LDA run on 1T-TiSe2 (P-3m1), sheet, 1 layer finished: work function = 5.58 eV
PBEsol run on (0001) cerium(III) oxide surface (P-3m1, trigonal), 11.9 Å thick finished: surface energy = 0.82 J/m²
PBE run on YMnAl, (100) thin film, ~10 Å thick, indexed on the ordered crystal's axes, outermost Al replaced by As (remark: doubtful) finished: work function = 3.41 eV
vdW-DF-cx run on Fe3Ni2 (Immm), (001) surface, 20.0 Å film finished: DOS near EF (about ±0.2 eV) = 0.922 states/eV per atom, spin polarization around the Fermi energy = -53.87 %, largest local magnetic moment (spin contribution) = 2.621 μ_B
r2SCAN+rVV10 run on Na2Ti2Sb2O (I4/mmm, tetragonal) (remark: doubtful: the average over energy may be far from the value at the Fermi level itself, and can even change the other way) finished: DOS near EF (about ±0.4 eV) = 0.441 states/eV per atom
MACE-MPA-0 (machine-learned potential) run on GaAl4As5 (R3m), (11-20) surface, 4.1 Å film finished: surface energy = 0.61 J/m²
vdW-DF2 run on (10-10) Mg3SeTe2 surface (P6_3mc, hexagonal), 7.8 Å thick finished: calculated Eg = 2.29 eV
PBEsol run on CuNiCo4S8 (F-43m, cubic) finished: formation energy = -0.56 eV per atom
r2SCAN+rVV10 run on MgCd2C3N6 (C2/m), (010) surface, 15.5 Å film finished: E_vac − E_CBM = 2.51 eV
rev-vdW-DF2 run on boron nitride (P-6m2, hexagonal), B_i^{0} defect, 36-atom supercell finished: total magnetic moment per cell = 1 μ_B, largest local magnetic moment (spin contribution) = 0.251 μ_B
HSE06@PBE run on MgZn2HgSe4 (Pmm2, orthorhombic) finished: calculated Eg = 1.51 eV
r2SCAN run on Ga4P3As (Amm2, orthorhombic), V_P^{0} defect (site 2 of 2), 32-atom simulation cell, with respect to the elemental phases finished: E_f = 3.78 eV
SevenNet-l3i5+D3(BJ) (machine-learned potential) run on Sb2STe2 (R3m), Se substituting for S, 1 in 7 finished: substitution energy = 0.06 eV
LDA run on (110) chalcopyrite copper indium diselenide surface (I-42d, tetragonal), 6.2 Å thick (remark: doubtful: it includes the strain energy of another functional's geometry) finished: surface energy = 0.55 J/m²
HSE06 run on (110) SC16 gallium arsenide surface, 9.7 Å thick finished: calculated lowest direct band-gap energy E_dir = 0.934 eV [experiment: bulk GaAs (zincblende, F-43m): band gap = 1.4 eV]
LDA run on (110) tungsten surface, 11.2 Å thick finished: DOS near EF (about ±0.2 eV) = 0.719 states/eV per atom